Simulation summary

With rev-vdW-DF2, we obtain for Cl* + H₂O* → OH* + HCl* on Si-terminated tetragonal WSi₂(112) (remark: not checked against measurements) a reaction energy relative to isolated adsorbed species, without coadsorbate interactions of 0.32 eV. With transition-state theory on optB88-vdW//r²SCAN+rVV10, we obtain for the reaction [C5H14NSi]* + Mo(NtBu)2(NMe2)2 → NMe2* + [C5H14NSi]Mo(NtBu)2(NMe2)* (Mo(NtBu)2(NMe2)2 = bis(tert-butylimido)bis(dimethylamido)molybdenum) at a full inhibitor layer of (dimethylamino)trimethylsilane (bound by SiMe3(NMe2) → SiC5H14N* + ½ H2; 2.0 per nm²) on clean (110) facet of W (surface cell area 1.48 nm², p = 10 Pa) (remark: not checked against measurements; its electronic state is in doubt; with estimated vibrations) an Arrhenius activation energy of the reaction from the adsorbed state at 250 °C of 2.11 eV, a log10(k/s⁻¹) from the adsorbed state at 250 °C of -11.1 and a base-10 logarithm of the per-site forward rate in s⁻¹ at 250 °C, assuming no reverse reaction of -18.6. With DFT-HSE06, we obtain for O-for-N substitution in the TiN(001)/a-SiO₂/TiN(001) stack (excess O: 1.7 nm⁻²) (outermost electrode layer at interface 1, site coordinated by 5 Ti, 8.6×10¹³ cm⁻²) (remark: one site in one model) a Bader effective charge of the O atom (negative = electrons gained) of -1.43 e. Calculations on CF3 adsorbed on bare Mo(110) (coverage 0.89 per nm², intact) with r²SCAN+rVV10 yield a closest bonding distance of adsorbate F to surface Mo of 2.36 Å, a closest bonding distance of adsorbate C to surface Mo of 2.23 Å and a maximum adsorption-induced C–F bond length change of 0.119 Å. With DFT-r2SCAN, we obtain for an In atom (bonded to 5 O; 3.72 Å from the defect) at an O vacancy holding one H (charge +1; as H on metal; the missing O was bonded to 1 In, 1 Ga and 1 Zn; nearest metals Zn at 1.8 Å, Ga at 2.0 Å, In at 2.7 Å, Zn at 3.3 Å and Zn at 3.4 Å) in amorphous InGaZnO_x (In/Ga/Zn molar ratio 5/1/6) (remark: not checked against measurements; a learned potential made the glass; without the cell's charged background, about 0.2 eV higher per unit of positive charge; with the core hole its sign may differ) an In 1s binding energy shift without final-state effects, relative to the In average in the defect-free film of -0.14 eV and an initial-state contribution to the In 1s binding energy shift, referenced to the same atom with no defect present of -0.18 eV. With PBE0-D3(BJ)//ωB97X-D3(BJ), we obtain for the gas-phase dissociative ionization e⁻ + Al(C5Me5) → Al + C5Me5⁺ + 2 e⁻ (remark: not checked against measurements) a thermochemical threshold Eth(0 K) of 10.44 eV. With ωB97M-V//ωB97X-D3(BJ), we obtain for the reactant complex of the gas-phase protolysis ZnCl2 + HN(CH3)2 → Zn(N(CH3)2)Cl + HCl (singlet spin state) (remark: not checked against measurements) an enthalpy relative to the separated reactants at 298 K of -107.4 kJ/mol. With optB88-vdW//rev-vdW-DF2, we obtain for the reaction CH₃NC(CH₂)NCH₂* + O* → CH₃NC(CH₂)NCH* + OH* on the Ru(101̄1) surface (remark: the same calculation in rev-vdW-DF2 missed its lab check) an activation energy relative to the separately adsorbed reactants of 1.49 eV.